MnCo4 (I4/m, #87), (110)-oriented surface, d_slab = 11.6 Å by DFT (PBEsol) (remark: doubtful) → E_surf 3.30 J/m^2
Ca5Ag4Zn (P4/mmm, #123), (101)-oriented surface, d_slab = 3.6 Å by DFT (PBEsol) → work function 3.14 eV
Zr2TiMoSe8 (C2/m, #12), two-dimensional structure, number of layers: 1 by rVV10 → cleavage energy 0.47 J/m^2
Nb2Mo3 (R-3m, #166), (10-11)-oriented surface, d_slab = 11.2 Å by rMS-RPBEl → work function 3.19 eV
VCu2 (P6/mmm, #191) by MACE-MPA-0 (machine-learned potential) → stiffness matrix element C44 46.82 GPa, Poisson's ratio (Hill) 0.291, polycrystalline P-wave velocity 5.537 km/s, shear sound speed (polycrystalline) 3.005 km/s, θD^el 431.5 K
Y3Au7Ga4 (P-1, #2), Si replacing Ga (SiGa) (5-fold site), 1/8 substitution by HSE06 hybrid DFT → electronic density of states near the Fermi level (within about 0.4 eV) 0.381 states/eV per atom
MgCd7Te8 (Fmm2, #42), neutral vacancy on the Te sublattice (VTe) (site 1 of 4), 32-atom host supercell by DFT (PBEsol) → calculated width of the largest electronic gap close to EF 1.218 eV, calculated HOMO-LUMO gap 1.218 eV
Hf2TiNi4Ge4 (Immm) by optB88-vdW → electronic density of states near the Fermi level (within about 0.4 eV) 0.458 states/eV per atom
CaMg2CdTeSe3 (Immm, #71) by r2SCANh (remark: doubtful: the cell and its end members may not have kept one structure) → energy of mixing ΔE_mix (reference states: CaMg2CdSe4 and CaMg2CdTe4, both in space group I4/mmm) 38.50 meV per atom
Ba2CuZn (P63/mmc, #194), Fe replacing Cu (FeCu), 1/8 substitution by DFT (PBEsol) (remark: doubtful) → ΔE_sub 1.30 eV
WRu5Si4 (P4/mmm, #123), Pd replacing Ru (PdRu) (8-fold site), 10% Pd-doped by r2SCAN meta-GGA → lattice constant a 2.890 angstrom, cell parameter along the c axis 15.52 angstrom, mean dopant-site bond length (CN = 8) 2.581 angstrom, relative change in mean atomic volume 1.338 %
InP, thin film exposing the (110) face, thickness of about 10 Å, with substitution of the outermost P by As by HSE06 hybrid DFT → calculated electronic band gap 1.51 eV
Ag2FeGeSe4 (Pm, #6), Sb replacing Ge (SbGe), 1/4 substitution by r2SCAN meta-GGA (remark: doubtful: the moment doesn't fit the electron count, so bands are partly filled on this k-mesh) → total magnetization of the cell 0.888 μB, maximum atom-resolved spin moment 3.433 μB
Zr4NbPd3 (P4/mmm, #123) by DFT-LDA → electronic density of states near the Fermi level (within about 0.2 eV) 1.120 states/eV per atom
La2Pt4InSi3 (P-4m2, #115), neutral In-on-Pt antisite defect (InPt) (site 2 of 3), 30-atom host supercell by r2SCAN+SOC → electronic density of states near the Fermi level (within about 0.4 eV) 0.454 states/eV per atom
SrAgBi (P63mc, #186) by HSE06 hybrid DFT → calculated electronic band gap 0.30 eV
Rb3NaW2O8 (P-3m1, #164), S replacing O (SO) (2-fold site), 1/24 substitution by r2SCAN meta-GGA → ΔE_sub 2.34 eV
Ta3Si (I-4), (100) surface, 10.2 Å film by r2SCAN+SOC → work function 4.11 eV
MnCu3Al4 (P4/mmm, #123) by r2SCAN meta-GGA → electronic density of states near the Fermi level (within about 0.4 eV) 0.273 states/eV per atom, spin polarization near the Fermi level -16.81 %, maximum atom-resolved spin moment 3.078 μB
MgLa2Ge2 (P4/mbm), neutral Ge vacancy, 30-atom cell by HSE06 hybrid DFT → electronic density of states near the Fermi level (within about 0.4 eV) 0.339 states/eV per atom
TaMoC2 (P3), Nb substituting for Ta (site 1 of 3), 1 in 9 by MS-B86bl → electronic density of states near the Fermi level (within about 0.4 eV) 0.304 states/eV per atom
Ga6N2P3As (P3m1), neutral P-on-N antisite (site 1 of 2), 36-atom cell by r2SCAN+D3(BJ)-ATM → calculated HOMO-LUMO gap 0.000 eV
Pt3AgCu2Al2 (Pmmm, #47), neutral vacancy on the Al sublattice (VAl), 32-atom host supercell by r2SCAN+D3(BJ)+SOC → electronic density of states near the Fermi level (within about 0.4 eV) 0.242 states/eV per atom
BaRu2Ge2 (Fddd), (100) surface, 6.3 Å film by r2SCAN+SOC (remark: doubtful: it includes the strain energy of another functional's geometry) → E_surf 1.38 J/m^2